Computed values

| Compound | Symmetry | Theory | Remark | Total magnetic moment per atom [μB/atom] |
|---|---|---|---|---|
| ZrSc<sub>3</sub>N | #156 | r²SCAN | the magnetic order is undecided | 0.0 |
| CoCrLaSi<sub>2</sub> | #129 | GGA-PBEsol | - | 0.0 |
| Mo<sub>7</sub>Nb<sub>5</sub>Ba<sub>9</sub>O<sub>36</sub> | #5 | GGA-PBEsol | - | 0.0 |
| PdNi<sub>3</sub>Sb<sub>3</sub> | #11 | r2SCAN+rVV10 | - | 0.0 |